Computed values

| crystal | case | theory | remark | result |
|---|---|---|---|---|
| bare c-TaN(100) (distorted) | reaction MoO2Cl2 → MoO2Cl* + Cl* at a full inhibitor layer of pyridine (bound by pyridine → C5H4N* + ½ H2; 5.2 per nm²), in-plane cell area 1.54 nm², pressure of the gas 10 Pa | transition-state theory on r2SCAN+rVV10 | not checked against measurements; the adsorbed precursor is ionized, so this holds only at about one per cell; the ideal slab's distortion is peculiar to this cell; the reference layer relaxed to a lower form; with estimated vibrations | log10 of the prefactor of the reaction from the adsorbed state in s⁻¹ (400 °C) 9.9; log10 of the rate constant of the reaction from the adsorbed state in s⁻¹ (400 °C) -10.2 |
| amorphous HfO$_{2}$ at a coverage of 6.7 OH/nm² after conversion of one O-H* site to O-Mo(NMe₂)₃* by Mo(NMe₂)₄ with release of HNMe₂ | reaction Mo(NMe2)3* + H2 → MoH(NMe2)2* + HNMe2, in-plane cell area 1.19 nm², pressure of the gas 10 Pa | transition-state theory on ωB97M-V//r2SCAN+rVV10 | not checked against measurements; one patch of a glass that a learned potential made; the precursor's own reaction is doubtful | Arrhenius activation energy of the reaction from the adsorbed state (250 °C) 0.80 eV; log10 of the rate constant of the reaction from the adsorbed state in s⁻¹ (250 °C) 3.5; log10 of the reverse rate constant in s⁻¹ (250 °C) 4.2; Arrhenius activation energy of desorption of the gaseous product (250 °C) 0.74 eV; log10 of the rate constant of desorption of the gaseous product in s⁻¹ (250 °C) 10.0; log10 of the reaction probability per collision (250 °C) -9.6 |